Simulation summary

| formula | symmetry | system | method | remark | result |
|---|---|---|---|---|---|
| Hf2WSi2 | P4/mbm, #127 | (100) facet, thickness t = 6.6 Å | DFT-PBEsol | - | work function 4.18 eV |
| BaCu3S3 | Pm-3n, #223 | neutral interstitial S (S_i), calculated in a cell of 28 atoms | MVS | - | density of states within about 0.4 eV of the Fermi level 0.379 states/eV per atom |
| scandium sesquitelluride | P-1, #2 | - | hybrid DFT (HSE06) | - | calculated widest gap near the Fermi level 0.857 eV; calculated gap between filled and empty levels 0.857 eV |
| ScGaAl | - | film, in (001) orientation,, slab thickness of about 8 Å, indexed in the ordered cell, Ga atoms nearest the surface replaced with Cd | mBEEF | - | work function 3.78 eV |
| Ru2Co5Ni3 | P3m1, #156 | substitutional Fe on the Co site (FeCo) (next to 9 Co and 3 Ru), doped with 20% iron | hybrid DFT (HSE06) | - | density of states within about 0.4 eV of the Fermi level 0.530 states/eV per atom; spin polarisation near the Fermi level -41.94 %; largest spin moment on one atom 3.322 μB |
| Y3CuAl3Ge2 | P-62m, #189 | (10-10) facet, thickness t = 12.0 Å | DFT-PBEsol | - | work function 3.08 eV |
| ZrRhAs | Pnma, #62 | (010) facet, thickness t = 3.9 Å | WC | - | calculated band gap 0.00 eV |
| BaScAuSe3 | P21/m | (010) surface, 6.1 Å film | TASK | - | ionization energy 4.45 eV |
| Sc3S2 | R-3m, #166 | (11-20) facet, thickness t = 5.3 Å | DFT-PBEsol | - | work function 3.11 eV |
| Ba4SbI5 | C2/m, #12 | - | DFT (r2SCAN) | - | hole mass (harmonic mean over directions) 0.790 m_e |
| Cu4Sn3Bi | Pmm2, #25 | substitutional Sb on the Bi site (SbBi), 1/4 substitution | DFT (LDA) | doubtful: it includes the strain energy of another functional's geometry | substitution energy -0.32 eV |
| KNaSn2Cl6 | R3 | neutral K-on-Sn antisite (6-fold site), 30-atom cell, from the pure elements | hybrid DFT (HSE06) | doubtful: it includes the strain energy of another functional's geometry | formation energy -1.50 eV |
| Ba2CuO3 | Immm, #71 | substitutional Zr on the Ba site (ZrBa), 1/10 substitution | PBEsol+DMFT | - | largest lasting moment of a d shell in the paramagnet 0.004 μB; largest instantaneous moment of a d shell 0.257 μB |
| ZrTa2WC4 | R3m, #160 | (11-20) facet, thickness t = 7.9 Å | hybrid DFT (HSE06) | doubtful: it includes the strain energy of another functional's geometry | surface energy 3.26 J/m² |
| In3Ga2PAs4 | Imm2 | - | hybrid DFT (HSE06) | - | lattice constant a 4.149 Å; lattice constant b 4.159 Å; lattice constant c 29.64 Å; density 5.289 g/cm³; mean distance to the nearest neighbour 2.522 Å; mean distance from Ga to its 4 nearest neighbours 2.475 Å |
| MgHg2SeTe2 | Cm, #8 | (010) facet, thickness t = 9.0 Å | DFT (r2SCAN) | - | electron affinity 4.12 eV |
| PdAl2 | Fm-3m, #225 | substitutional Hg on the Al site (HgAl), 1/32 substitution | hybrid DFT (HSE06) | doubtful | substitution energy 1.24 eV |
| Ga14Se7BiTe13 | P1 | - | hybrid DFT (HSE06) | doubtful | largest spin moment on one atom 0.000 μB |
| Ta3VSe10 | Pm | - | DFT (LDA) | - | calculated band gap 0.43 eV |
| Ta5Mn4Fe | P4/mmm, #123 | (110) facet, thickness t = 4.3 Å | PBEsol+DMFT | - | calculated band gap 0.00 eV |
| HoVO4 | I41/a | (001) surface, 5.5 Å film | hybrid DFT (HSE06) | - | ionization energy 8.46 eV |
| AgAu2Sn | Cmc21, #36 | - | DFT (r2SCAN) | - | mean distance from Ag to its 8 nearest neighbours 2.933 Å |
| InAl2Sb3 | C2, #5 | (100) facet, thickness t = 6.7 Å | SevenNet-l3i5 (machine-learned potential) | - | surface energy 0.38 J/m² |
| Zr2Ti2Se5S3 | Cm, #8 | - | GFN1-xTB (tight binding) | doubtful: the gap is so narrow that the bands may be crossed or inverted | calculated band gap 0.06 eV |
| FeZn2Al4Ga2 | Amm2, #38 | - | DFT (r2SCAN) | - | volume 14.8 Å³ per atom |
| Ti2Pt2InSb | I-42d, #122 | - | DFT-PBEsol | - | volume 19.4 Å³ per atom |
| Ti5Se4 | I4/m, #87 | substitutional Bi on the Ti site (BiTi) (7-fold site), doped with 20% bismuth | optB88-vdW | - | density of states within about 0.4 eV of the Fermi level 0.794 states/eV per atom |
| In2AlP2As | P3m1, #156 | substitutional Cd on the In site (CdIn) (site 1 of 4), 1/16 substitution | DFT-PBEsol | doubtful: the moment doesn't fit the electron count, so bands are partly filled on this k-mesh | net spin moment of the cell 0.525 μB; largest spin moment on one atom 0.052 μB |
| Al2B3P4As | R3m, #160 | (11-20) facet, thickness t = 5.2 Å | DFT (LDA) | doubtful: the cells may differ in a second way, such as a distortion that only some of them made, so their differences needn't come from the stated change | calculated band gap 0.00 eV |
| L21 MnFe2Al | - | (110) facet, thickness t = 7.9 Å | DFT-PBEsol | not the ground state | magnetic moment 0.86 μB per atom |
| Nb6PtGa | I4/mmm | - | DFT (r2SCAN) | - | formation energy -0.27 eV per atom |
| VRuCoGa | P4mm, #99 | - | PET-OMat-S (machine-learned potential) | - | formation energy -0.31 eV per atom |